Cr4Se3S (P2) by r2SCAN => magnetization M 0.00 μ_B/atom
TbOsGa₃ intermetallic (Pm3̄m) by PBE (remark: 4f moments left out) => magnetization M 0.00 μ_B/atom
Co₃TiO₅ (cobalt titanium oxide) (C2/m) by r²SCAN+U => magnetization M 0.00 μ_B/atom
Mg₂TiO₄ (magnesium orthotitanate) (Pnma) by HSE06 => magnetization M 0.00 μ_B/atom
CaIr₄Zn₂Ge₂ (calcium iridium zinc germanide) (Immm) by r2SCAN => magnetization M 0.00 μ_B/atom
K2AgAs (Cmcm) by r2SCAN => magnetization M 0.00 μ_B/atom
Na₂MgMn₄Cl₁₃ (sodium magnesium manganese chloride) (C2/m) by r²SCAN+U => magnetization M 0.95 μ_B/atom
LaAcBiI₅ (lanthanum actinium bismuth iodide) (C2/m) by r²SCAN+D4 => magnetization M 0.00 μ_B/atom
KGd₅S₆ (potassium gadolinium sulfide) (C2/m) by r2SCAN => magnetization M 0.59 μ_B/atom
ScNi₂In intermetallic (Fm3̄m) by r2SCAN => magnetization M 0.00 μ_B/atom
CrZr(BO3)2 (P-1) by r²SCAN+U => magnetization M 0.00 μ_B/atom
Rb₂Be₃(CN₂)₄ (C2) by r2SCAN => magnetization M 0.00 μ_B/atom
Sc2CS (P63/mmc) by r2SCAN => magnetization M 0.00 μ_B/atom
Li10Ir4Ga5 (R-3m) by r2SCAN => magnetization M 0.00 μ_B/atom
AgCrO₂ (silver chromite) (C2/m) by PBEsol => magnetization M 0.00 μ_B/atom
Co₄NiPt intermetallic (C2) by r2SCAN => magnetization M 1.44 μ_B/atom
Tl₂HgHfS₄ (thallium mercury hafnium sulfide) (I4̄2m) by r²SCAN+rVV10 => magnetization M 0.00 μ_B/atom
Tl4SnSe3 (I4/mcm) by HSE06+D3 => magnetization M 0.00 μ_B/atom
(SOBr₂)(SO₂Cl₂) (P1̄) by r²SCAN+D4 => magnetization M 0.00 μ_B/atom
B2 nickel titanium by PBE => magnetization M 0.00 μ_B/atom
Lu2IrAl3 (P63/mmc) by r2SCAN => magnetization M 0.00 μ_B/atom
RbKMg₂P₂ (rubidium potassium magnesium phosphide) (P4/nmm) by r²SCAN+rVV10 => magnetization M 0.00 μ_B/atom
TiTa3Ir4 (P4/mmm) by PBE => magnetization M 0.00 μ_B/atom
CsNaTe (cesium sodium telluride) (P4/nmm) by r2SCAN => magnetization M 0.00 μ_B/atom